Simulation summary

| Crystal | System | Functional | Remark | Result |
|---|---|---|---|---|
| a-InGaZnO (In:Ga:Zn = 1:2:1) | O atom (bonded to 2 In, 1 Ga and 1 Zn; to 2 In and 1 Ga without the defect; 2.66 Å from the defect) at interstitial H (charge -1; as H on metal; nearest metals Zn at 1.7 Å, Ga at 1.9 Å, Zn at 2.4 Å, Ga at 2.5 Å and In at 3.4 Å) | r2SCAN | such values missed their lab check; a learned potential made the glass; usually not the lowest form at this charge | ¹⁷O quadrupole coupling C_Q (eQV_zz/h) 4.31 MHz; asymmetry parameter η of the electric field gradient tensor 0.55 |
| C dangling bond (backed by three Si, a C adatom over a second-layer C) with added NH2 near the interface of SiO2 on the polar faces of 4H-SiC | 0.4 Å into the amorphous SiO2 from interface 1, the Si face, (0001), of 4H-SiC against SiO2 | HSE06 | one site in one model; shallow levels aren't counted; a lower structure may be missing; the passivant also bonds to other atoms; the defect moves or rebonds away from this site; its depth differs with its charge | trap charge state in equilibrium with E_F at E_v of 4H-SiC 2 e; stable charge state for E_F at the 4H-SiC conduction band minimum 0.00 e |